Calculated properties

At the r2SCAN+rVV10 level, a (001)-oriented GaSiO3 surface in P2_1 shows a semilocal ionisation energy of 4.18 eV and a semilocal electron affinity of 2.92 eV.
At the derived from a search for surface states (r2SCAN) level, wurtz-kesterite Cu2ZnSiS4 shows a share of the crystal's semilocal gap that the face keeps of 95 %.